Computed values

compound; symmetry; system; theory; remark; result
Ge2Sb4STe7; Pm; sheet, 1 layer; MS1; doubtful; electron affinity 4.9 eV
Sc3CoIn2; P4/mmm; -; DFT-PBEsol; -; volume 19 Å³ per atom
(010) ordered In0.5Ga1.5NSb surface; Cm, No. 8; thickness t = 5.7 Å; DFT (r2SCAN); -; "mean distance to the nearest neighbour 2.127 Å; distance between the film's outermost nuclei 4.899 Å; shortest distance between two atoms 1.858 Å"
V2Ti2Si2C; Cm, No. 8; -; MACE-MPA-0 (machine-learned potential); -; energy of formation -0.5 eV per atom
(100) GaScMg surface; Pnma, No. 62; thickness t = 13.0 Å; TM; -; theoretical band gap 0.0 eV
ordered Sr0.5Ca0.5Pt4B; P-31m, No. 162; neutral platinum-on-boron antisite defect (PtB), relative to the pure elements, supercell of 36 atoms; hybrid DFT (HSE06); doubtful: it includes the strain energy of another functional's geometry; defect formation energy 3.8 eV
ordered La4Si0.5Ge2.5; I-4, No. 82; neutral hydrogen interstitial (H_i), 28-atom simulation cell; hybrid DFT (HSE06); doubtful: the average over energy may be far from the value at the Fermi level itself, and can even change the other way; density of states within about 0.4 eV of the Fermi level 0.384 states/eV per atom
Sr8Sb5Te; I-4; Ba substituting for Sr (site 1 of 2), 1 in 16; r2SCAN+SOC; doubtful: it includes the strain energy of another functional's geometry; substitution energy 0.0 eV
LuVO4; P2/c; (001) surface, 5.1 Å film; HISS; -; electron affinity 4.0 eV
(100) RhCaSi surface; P4/nmm, No. 129; thickness t = 10.2 Å; mBEEF; -; density of states within about 0.2 eV of the Fermi level 0.558 states/eV per atom
Ga3Pb3Ge2SbO14; P321, No. 150; neutral antimony-on-gallium antisite defect (SbGa), relative to the pure elements, supercell of 46 atoms; DFT (LDA); doubtful: it includes the strain energy of another functional's geometry; defect formation energy 2.4 eV
Al2BaGe2; I4/mmm, No. 139; silicon substituting for germanium (SiGe), site fraction 1/10; AM05; -; density of states within about 0.4 eV of the Fermi level 0.242 states/eV per atom